DFT results

rev-vdW-DF2//r2SCAN+rVV10 run on F-covered Si(111) at 10.4 F atoms/nm², starting from the clean (2×2) reconstruction with adatoms and rest atoms, removal of one surface atom as SiF4(g), 1.53 nm² supercell (remark: not checked against measurements; a rebuilt layer, which a real surface needn't reach; an upper bound) finished: removal energy of the most easily removed site found, with surface species providing any ligands = 1.96 eV
optB88-vdW on rev-vdW-DF2 geometries run on (111) face of bare platinum, ordered monolayer of the amine C10H6F17N (R-NH2 → RNH2*, R = 1H,1H,2H,2H-perfluorodecyl), areal density 2.5 nm⁻², 1-molecule supercell (remark: not checked against measurements; noisy by about 0.05 eV) finished: work function of the unfunctionalized surface = 6.00 eV
DFT-PBEsol run on a 4-atom W cluster on α-cristobalite SiO2(101) with 2.4 OSiMe3 and 2.4 OH per nm², lowest form found, unreacted with the surface (remark: the same calculation in r2SCAN+rVV10 missed its lab check; may include a change of the surface itself; an atom lies within the surface; rests on an intact structure that is metastable against reacting with the surface) finished: −E_form per atom of the adsorbed cluster, relative to isolated adatoms (positive = stable) = 4.42 eV, energy per atom relative to the bulk metal = 4.37 eV, mean adsorption energy per atom relative to free atoms (positive = exothermic) = 4.78 eV, dissociation energy into adsorbed 2-atom and 2-atom clusters = 5.74 eV
ωB97M-V//ωB97X-D3(BJ) run on the product complex of the gas-phase abstraction MoH2(EtCp)2 + O → MoH(EtCp)2 + OH, triplet (remark: not checked against measurements) finished: enthalpy minus the summed enthalpies of the isolated reactants, all at 298 K = -366.9 kJ mol⁻¹
harmonic transition-state theory on r2SCAN+rVV10//rev-vdW-DF2 run on Cl transfer to the surface (SiCl4* → SiCl3* + Cl*) on the Si-terminated TaSi2(10-12) slab with a preadsorbed Ta layer of 17.7 atoms nm⁻², supercell area of 1.53 nm² (remark: the same calculation in rev-vdW-DF2 missed its lab check on clean surfaces' barriers; the layer has a lower arrangement that the search missed; the surface itself rearranges; the path may rise further; only an estimate, as no saddle converged; may be too fast, as any rise to the separated fragments isn't counted; further bonds break past the saddle) finished: log10 of the reaction probability per gas-surface collision at 300 °C = 0.0
ωB97M-V/SMD//B3LYP-D4 run on H2PO4⁻-induced splitting of In(OH)2(H2O)-OIn(OH)2(H2O) (In2O3 model cluster) at its In–O bond under aqueous conditions, 1 M etchant, 3 more waters treated explicitly, bond from the metal to the incoming group forms first (remark: this method missed its lab check; the metal has fewer neighbors than in many solids, so may react far more easily than its film; the metal may hold too few waters; ωB97M-V's barriers on metals are below measured ones; forms with a further bridge, which can be much lower, were left out) finished: base-10 logarithm of the per-bond Eyring rate in s⁻¹ at 25 °C and an etchant concentration of 1 mol L⁻¹ = 5.2
DFT (r2SCAN) run on amorphous mixed oxide of indium, gallium and zinc in the atomic proportions 2:1:1, O atom (bonded to 3 In; 2.73 Å from the defect) at an O vacancy with one H 2.6 Å away (charge -1; as H on metal; the missing O was bonded to 3 In; the metals nearest to the vacant site are In at 1.7 Å, In at 1.8 Å, In at 2.3 Å, In at 3.1 Å and Ga at 3.4 Å) (remark: not checked against measurements; a learned potential made the glass; it may ionize in a larger cell; metals trap two of the electrons, and in HSE06 such forms are almost never as stable as charge +1; without the cell's charged background, about 0.2 eV higher per unit of positive charge; with the core hole its sign may differ) finished: initial-state ΔBE(O 1s) vs. the O mean in the defect-free film = -0.90 eV, defect-induced initial-state shift in the O 1s binding energy of the same atom = 0.01 eV
PBEsol ΔSCF on r2SCAN+rVV10 geometries run on hydroxylated monoclinic HfO2(-111) surface (2.3 terminal OH/nm², 2.3 bridging OH/nm²), surface O atom (bonded to Hf, and to Hf of the adsorbate; accepting an H bond from O; level with the adsorbate-free surface's top heavy atom) beside the adsorbed product of the step O-Hf(NMe2)3* + O → O-Hf(NMe2)2(NMeCH2)* + OH (earlier: Hf(NMe2)4 binds at O-H and loses NMe2 as HNMe2), 0.76 nm⁻² coverage (remark: its lab check passed, but had no case like this; the product may have lower forms) finished: O 1s core-level binding energy (CLBE, from the surface's pre-adsorption vacuum level, aligned to one measured peak) = 535.05 eV, O 1s relative binding energy (substrate line set to zero) = -0.30 eV